Computed values

Compound, Theory, Result
Pa-3 RuTe2(100) on Fm-3m PbSe(100), r2SCAN+rVV10, ideal work of separation (W_sep) 0.496 J/m2; smallest cross-interface atomic separation 3.27 Å; interface dipole potential -0.0127 eV
tetragonal Zn3P2 (100) on a tetragonal HgCdTe2 (100) [zincblende (110)] substrate, r2SCAN+rVV10 with HSE06 band edges, band offset VBM(film) − VBM(substrate) 0.351 eV; band offset CBM(film) − CBM(substrate) 1.09 eV